DFT results

PET-MAD-S 1.6 (machine-learned potential) predicts that ordered Sn0.25Si0.75 (P3m1, #156) (fixed GeSi3 cell) has a C44 of 28.45 GPa, a ν (Hill average) of 0.355, a longitudinal sound velocity v_l (polycrystalline) of 6.496 km s⁻¹, a shear sound speed (polycrystalline) of 3.078 km s⁻¹ and a Debye temperature from elastic wave velocities of 375.0 K.
PET-MAD-S 1.6 (machine-learned potential) predicts that Ga3PAsSb (P3m1, #156) has a C44 of 35.16 GPa.
SevenNet-l3i5 (machine-learned potential) predicts that Cr6PGe5 (R32, #155) (remark: doubtful: it relaxed to a cell whose proportions differ from the given one's by over 8%) has a C44 of 82.04 GPa.
PET-MAD-S 1.6 (machine-learned potential) predicts that BaZrIn6 (P4/mmm, #123) has a C44 of 32.66 GPa.